First-principles data

Crystal & Symmetry & Case & Theory & Remark & Net spin moment of the cell [μB] & Largest spin moment on one atom [μB] \\
\hline
Cu2Al2S3Te & C2 & substitutional As on the Te site, 1/4 substitution & DFT-PBEsol & doubtful & 0.332 & 0.057 \\
Na3BS3 & C2/c & neutral vacancy on the B sublattice, 28 atoms/cell & vdW-DF-cx & doubtful & 0.500 & 0.205 \\
Fr3TeSe & P3 & substitutional Sb on the Se site, 1/6 substitution & DFT-r2SCAN & - & 1 & 0.271 \\
ordered Rb0.75K0.25H & Pm-3m & neutral vacancy on the K sublattice, 32 atoms/cell & DFT-r2SCAN & doubtful: the moment doesn't fit the electron count, so bands are partly filled on this k-mesh & 0.766 & 0.086 \\